According to LDA, the (010) surface of Ta3CN2 (space group Amm2) (13.8 Å film) has a vacuum work function of 4.54 eV.
At the PBEsol level, the (10-10) facet of HfTa₂C₃ (space group P-3m1) (5.5 Å thin film) shows a vacuum work function of 4.61 eV.